Computed values

Calculations on the gas-phase dissociative ionization e⁻ + ZrCl(OEt) → ZrCl⁺ + OEt + 2 e⁻ with B2GP-PLYP-D3(BJ)//ωB97X-D3(BJ) (remark: not checked against measurements; a ground state's spin is unsure; a structure keeps a stray imaginary mode) yield a thermochemical threshold energy at 0 K of 11.86 eV.
Calculations on dissociative electron attachment to gas-phase MoO2FCl yielding O⁻ and MoOFCl with CCSD(T)//ωB97X-D3(BJ) (remark: not checked against measurements; some of this molecule's thresholds have a large triples correction) yield a thermochemical threshold energy at 0 K of 4.89 eV.
With PBE0-D3(BJ)//ωB97X-D3(BJ), we obtain for dissociative electron attachment to gas-phase BClI yielding Cl⁻ and BI (remark: not checked against measurements) a thermochemical threshold energy at 0 K of 0.48 eV.
Calculations on the gas-phase ion-pair formation e⁻ + TiCpH2 → TiH2⁺ (rearranged) + Cp⁻ + e⁻ with r2SCAN-D4//ωB97X-D3(BJ) (remark: not checked against measurements) yield a thermochemical threshold energy at 0 K of 9.23 eV.